Simulation summary

We ran r²SCAN on BaCaAg2As2 (P-3m1) (+2% biaxial strain in the (11-20) plane) and found that its V/N is 26 Å3/atom.
We ran HSE06 on In3AlN3As (Cm) and found that its ⟨dNN⟩ (N site, 4-fold coordination) is 2.137 angstrom.
We ran vdW-DF3-opt2 on Ti3Si4C7 (R3m) and found that its V/N is 12 Å3/atom.
We ran GGA-PBEsol on ordered Ba0.5Ca0.5ZnSn (P-3m1, no. 164) (remark: doubtful: it relaxed to a cell whose proportions differ from the given one's by over 8%) and found that its density of states within about 0.2 eV of the Fermi energy is 0.215 states/eV per atom, its arithmetic mean of the Voigt and Reuss shear moduli is 30.33 GPa, its Hill-averaged Young's modulus is 73.69 GPa, its elastic stiffness coefficient c11 is 106.2 GPa, its elastic stiffness coefficient c12 is 23.17 GPa and its elastic stiffness coefficient c13 is 29.00 GPa.
When HfZrTiTe5S (P1, no. 1) is calculated with rVV10, the calculated band gap Eg is 0.0 eV.
We ran r²SCAN on Zr8Pt2AgAu (I4/mmm, no. 139) and found that its V/N is 21 Å3/atom.
When gold monocyanide (R3m, no. 160) is calculated with r2SCAN+D3(BJ), the V/N is 18 Å3/atom.
We ran r²SCAN on ordered BaZn0.75Hg0.25As (P1, no. 1) (constrained to the Ca4Zn3HgAs4 lattice) and found that its mean distance to the closest neighbouring atom is 2.644 angstrom and its average distance from the Ba site to the atoms in its nearest-neighbour shell is 3.203 angstrom.
When LaSn2 (Fd-3m, no. 227) is calculated with GGA-PBEsol, the V/N is 28 Å3/atom.
When CsPbSb (R3m, no. 160) is calculated with PET-OMat-S (machine-learned potential), the formation energy is -0.3 eV/atom.
We ran GGA-PBEsol on Zr5Sn3O16 (P1) and found that its V/N is 11 Å3/atom.
We ran MACE-MPA-0 (machine-learned potential) on NbIr3 (P63/mmc, no. 194) and found that its formation energy is -0.6 eV/atom.
We ran r²SCAN on MgY2Rh2 (Immm) (at 3 GPa) and found that its minimum optical phonon frequency ω_min at the Γ point (imaginary modes negative) is 110.3 cm-1.
When Ga6P3SbAs2 (Cm, no. 8) is calculated with PET-MAD-S 1.6 (machine-learned potential), the arithmetic mean of the Voigt and Reuss shear moduli is 43.18 GPa, the Hill-averaged Young's modulus is 106.8 GPa, the largest normal-mode wavenumber at the simulation cell's Brillouin-zone center is 362.6 cm-1, the excess enthalpy over a mechanical mixture of Cm Ga2PAs and Cm Ga2PSb is 9.594 meV per atom, the VRH Poisson's ratio is 0.236 and the empirically estimated Vickers hardness is 6.520 GPa.
We ran LDA on Nb4W5 (P-3m1, no. 164) (remark: doubtful) and found that its density of states within about 0.2 eV of the Fermi energy is 0.487 states/eV per atom.
We ran WC on Sr2P (Pnnm, no. 58) and found that its formation energy is -0.9 eV/atom.